[PBE0-D3(BJ)//ωB97X-D3(BJ)] gas-phase dissociative ionization e⁻ + Cu(NMe2)2 → Cu(NMe2) + NMe2⁺ + 2 e⁻ (remark: not checked against measurements; a ground state's spin is unsure; the ion is taken intact, though it has a lower isomer): thermochemical threshold at 0 K = 11.35 eV